Formula & Space group & Method & Result \\
\hline
Hf-Fe-Ni compound Hf$_{5}$Fe$_{4}$Ni & P4/mmm, no. 123 & r²SCAN & mean atoms-in-molecules (AIM) charge on Hf 1.30 e; mean atoms-in-molecules (AIM) charge on Fe -1.29 e; mean atoms-in-molecules (AIM) charge on Ni -1.33 e \\
gamma-brass (Cu$_{5}$Zn$_{8}$) & - & r²SCAN & mean atoms-in-molecules (AIM) charge on Cu -0.18 e; mean atoms-in-molecules (AIM) charge on Zn 0.11 e \\
RaAcAgS3 & C2/m, No. 12 & r2SCAN+rVV10 & mean atoms-in-molecules (AIM) charge on Ag 0.36 e; mean atoms-in-molecules (AIM) charge on Ra 1.51 e; mean atoms-in-molecules (AIM) charge on Ac 2.05 e; mean atoms-in-molecules (AIM) charge on S -1.31 e \\
Na2BaSi2O6 & P21 & r²SCAN & mean atoms-in-molecules (AIM) charge on Na 0.88 e; mean atoms-in-molecules (AIM) charge on Ba 1.65 e; mean atoms-in-molecules (AIM) charge on Si 3.30 e; mean atoms-in-molecules (AIM) charge on O -1.67 e \\
calcium palladium phosphide CaPdP & I4$_{1}$md, no. 109 & r²SCAN & mean atoms-in-molecules (AIM) charge on Ca 1.45 e; mean atoms-in-molecules (AIM) charge on Pd -0.59 e; mean atoms-in-molecules (AIM) charge on P -0.85 e \\
scandium zirconium manganese silicide ScZrMnSi$_{2}$ & C2/m, no. 12 & r²SCAN & mean atoms-in-molecules (AIM) charge on Sc 1.51 e; mean atoms-in-molecules (AIM) charge on Zr 1.34 e; mean atoms-in-molecules (AIM) charge on Mn -0.05 e; mean atoms-in-molecules (AIM) charge on Si -1.40 e \\
copper cadmium arsenide Cu$_{7}$Cd$_{4}$As & Pnnm, no. 58 & r²SCAN & mean atoms-in-molecules (AIM) charge on Cu -0.09 e; mean atoms-in-molecules (AIM) charge on Cd 0.30 e; mean atoms-in-molecules (AIM) charge on As -0.61 e \\
CsSnBO$_{3}$ & P2$_{1}$3, no. 198 & r²SCAN & mean atoms-in-molecules (AIM) charge on Cs 0.86 e; mean atoms-in-molecules (AIM) charge on Sn 1.33 e; mean atoms-in-molecules (AIM) charge on B 2.40 e; mean atoms-in-molecules (AIM) charge on O -1.53 e \\